Calculated properties

At the DFT (PBEsol) level, the migration of a substitutional Si impurity atom into a neighboring V_Ru in Ru (elemental ruthenium) (P63/mmc) (jump vector (1, 1, 0) in fractional coordinates, jump length 2.7 Å) (remark: not checked against measurements) shows an activation barrier for the jump of 0.59 eV.
According to DFT (PBEsol), the migration of a lattice Si atom into a neighboring V_Si site in TiSi2 (titanium disilicide) (Fddd) (jump length 2.67 Å, fractional displacement (0, 0.32, 0), axes set so that a < b < c) (remark: not checked against measurements) has an activation barrier for the jump of 0.34 eV.